Calculated properties

ZrRuSi in P-62m, (11-21) surface
functional: the study of adsorption in HSE06 (starting from r2SCAN's structures)
HSE06 adsorption energy of H: -1.316 eV

Be1 Cd3 Se4 in I-42m
functional: r2SCAN
calculated energy gap: 1.6 eV